DFT results

non-SCC DFTB+LJ (tight binding) gives C$_{26}$H$_{28}$N$_{4}$O$_{2}$ in P2$_{1}$/c (at a pressure of 0.5 GPa) a calculated band gap of 1.95 eV.